Simulation summary

PBE gives the (010) surface of TiNbB2 (space group Amm2) (4.9 Å film) a surface formation energy of 3.54 J/m².
PET-OMat-S (machine-learned potential) predicts that Ga replacing Al (Ga_{Al}) (next to 3 Ag and 9 Al) in CoAg2Al5 (space group P-3m1, no. 164) (1 in 20) has a substitution energy of 0.06 eV.
PET-OMat-S (machine-learned potential) predicts that TiMoC (space group P3m1, no. 156) has a volume per atom of 12.7 Å^3/atom.
PBE predicts that BiSb3SeTe5 (space group Cm, no. 8) has a smallest interatomic separation of 2.767 Å.